DFT results

crystal; symmetry; functional; remark; result
Cu1 Li1 Na1 P1 S4; I4̄; DFT (PBEsol); -; calculated band gap 1.91 eV
Al4 Ga3 Si1 Sr2; P4̄m2; hybrid DFT (HSE06); doubtful: it includes the strain energy of another functional's geometry; formation energy -0.33 eV/atom
Ti5Ir; Cmmm; DFT (r2SCAN); -; "density 7.378 g/cm³; mean distance to the nearest neighbour 2.688 Å; lattice constant a 4.495 Å; lattice constant b 13.97 Å; lattice constant c 3.093 Å; mean distance from the Ir site to its 8 nearest neighbours 2.681 Å"
Ti2 Y1; R3̄m; optB86b-vdW; -; volume 21.0 Å³/atom